Within transition-state theory on optB88-vdW//r2SCAN+rVV10, the reaction O-H* + Ru(dmbd)(CO)3 → O-Ru(CO)3(dmbd·H)* (Ru(dmbd)(CO)3 = tricarbonyl(2,3-dimethylbutadiene)ruthenium) at a full inhibitor layer of (dimethylamino)trimethylsilane (bound by SiMe3(NMe2) + H* → SiC3H9* + C2H7N; 2.8 per nm²), less one molecule per cell, on a-SiO2 (4.1 OH/nm²) (in-plane cell area 1.45 nm², pressure of the gas 10 Pa) (remark: not checked against measurements; one patch of a glass that a learned potential made; the product can fall back, so it assumes a further step that takes 1 s; the slab has a lower form; with estimated vibrations) is found to have a log10(r_net / s⁻¹) per site at 150 °C, competing reactions neglected of -19.5, a log10(r_net / s⁻¹) per site at 250 °C, competing reactions neglected of -17.9 and a log10(r_net / s⁻¹) per site at 350 °C, competing reactions neglected of -17.7. The reaction [C2H3O2]* + MoO2Cl2 → Cl* + [C2H3O2]MoO2Cl at a full inhibitor layer of acetic acid (bound by AcOH + NH2* → C2H3O2* + NH3; 4.3 per nm²) on a-Si3N4 with 4.3 NH2/nm² and 4.3 NH/nm² (in-plane cell area 1.16 nm², pressure of the gas 10 Pa) was studied in transition-state theory on ωB97M-V//r2SCAN+rVV10 (remark: not checked against measurements; from a constrained structure, not a true saddle; its edge-sharing tetrahedra may be unusually reactive; one patch of a glass that a learned potential made; the slab has a lower form; with estimated vibrations), where its log10(r_net / s⁻¹) per site at 250 °C, competing reactions neglected equals -7.9, its log10(r_net / s⁻¹) per site at 400 °C, competing reactions neglected equals -6.2 and its log10(r_net / s⁻¹) per site at 550 °C, competing reactions neglected equals -5.0.